Calculated properties

1. Gd2Mg2O5 [P-3m1]: DFT (r2SCAN) cell volume per atom 13.0 Å3/atom
2. Li2Mg4BiSbTe2 [Cm], light: sun, lifetime: 1, gap: HSE06, bands: semilocal: HSE06, with r²SCAN's spin-orbit correction computed band-gap energy (Eg) in the PV cell 1.51 eV